Simulation summary

* Ba2O(OH)2 (C2/m): r²SCAN average net Bader charge per Ba atom 1.56 e, average net Bader charge per O atom -1.42 e, average net Bader charge per H atom 0.57 e
* K(H2SO4)(HSO4) (P21/c): r²SCAN E_form -1.44 eV atom⁻¹